Computed values

When a Zn atom (bonded to 4 O; 3.92 Å from the defect) at an O vacancy holding one H (charge -1; as H on metal; the missing O was bonded to 1 Ga and 3 Zn; nearest metals Zn at 1.8 Å, Zn at 1.9 Å, Ga at 2.3 Å, Zn at 2.4 Å and Zn at 3.3 Å) in amorphous gallium zinc oxide with an atomic Ga:Zn ratio of 1:2 is calculated with HSE06 on r²SCAN geometries (remark: such values missed their lab check; a learned potential made the glass; metals trap two of the electrons, and in HSE06 such forms are almost never as stable as charge +1; includes a lasting rearrangement of the glass), the ⁶⁷Zn C_Q is -30.5 MHz. We ran r2SCAN on a Zn atom (bonded to 4 O; 3.51 Å from the defect) at an O vacancy holding one H (charge +1; as H on metal; the missing O was bonded to 1 Ga and 3 Zn; nearest metals Ga at 1.8 Å, Zn at 2.1 Å, Zn at 2.6 Å, Zn at 2.8 Å and Ga at 3.2 Å) in amorphous gallium zinc oxide with an atomic Ga:Zn ratio of 1:5 (remark: such values missed their lab check; a learned potential made the glass) and found that its ⁶⁷Zn C_Q is 23.3 MHz and its quadrupole asymmetry parameter η is 0.82.